Simulation summary

Si(100)-(2×1), with one H on each dimer atom, after adsorbing 0.8 HF per nm², 1.18 nm² cell / r2SCAN+rVV10 (remark: a rebuilt layer, which a real surface needn't reach; from a provisional projection) / mean H-Si ICOHP (added H bonded to 1 Si): -5.99 eV / mean H-Si bond order ICOBI (added H bonded to 1 Si): 0.94